Compound, System, Method, Remark, "Average N adsorption energy referenced to gaseous NH3 less 3/2 H2, negative if exothermic [eV]"
N/Ru(10-11) adlayer, θ_N = 10.6 atoms/nm², BEEF-vdW on rescaled rev-vdW-DF2 geometries, "the same calculation in rev-vdW-DF2 missed its lab check on pure metals; metastable, as a structure with two adatoms bonded lies lower", 0.57
N-atom adlayer on NiAl(100) (Al-terminated), θ_N = 4.5 atoms/nm², r²SCAN+rVV10 on rescaled rev-vdW-DF2 geometries, the same calculation in rev-vdW-DF2 missed its lab check on pure metals; the clean slab may be magnetic, -0.58